Computed values

formula  case  theory  remark  result
second transition state in the aqueous cleavage of the Si-H bond of SiH(GeH3)F-H (a cluster model of SiGe) by F⁻  3 further explicit waters, etchant at 1 mol/L, associative path; at this point: Si-O forms, Si-H breaks and 2 H transfers  ωB97M-V/SMD//B3LYP-D4  -  Si-H Wiberg bond order (bond to the leaving group) 0.19; intrinsic atomic orbital charge on the central Si 1.27 e; intrinsic atomic orbital charge on the leaving H -0.25 e
am-Ga2O3  Ga atom (with a share of the trapped electrons; neighbours O at 1.85, 1.92 and 1.97 Å; nearest metal Ga at 2.41 Å; 2.47 Å from the defect) at interstitial H (charge -1; as a hydroxyl; nearest metals Ga at 2.4 Å, Ga at 2.5 Å, Ga at 2.5 Å, Ga at 2.6 Å and Ga at 2.9 Å)  HSE06 on r2SCAN geometries  such values missed their lab check; a learned potential made the glass; metals trap two of the electrons, and in HSE06 such forms are almost never as stable as charge +1  quadrupole coupling C_Q of ⁷¹Ga -31.3 MHz; field-gradient asymmetry η 0.70
SrTiO3 (perovskite, 4 f.u. cell, 1 Si in place of Ti)  P4/m, fully optimized at zero pressure, pseudocubic axes ordered a ≤ b ≤ c, single-domain fixed-cell response at 0 K  PBEsol  the same calculation in r2SCAN+rVV10 missed its lab check; omits the quantum motion that keeps real SrTiO3 non-polar  mean static permittivity 125; static permittivity along a 140; static permittivity along b 140; static permittivity along c 94.7
[CH3][N]1[SiH]2[N]([CH3])[C]12[CH3] adsorbed on Co(0001)  -  detailed balance with unit sticking on RPBE//rev-vdW-DF2  the same calculation in rev-vdW-DF2 missed its lab check on binding energies; some starts fell apart, so it may be short-lived  log10 of the desorption rate constant in s⁻¹ (200 °C) -6.0; log10 of the desorption rate constant in s⁻¹ (300 °C) -2.0; log10 of the desorption rate constant in s⁻¹ (400 °C) 0.9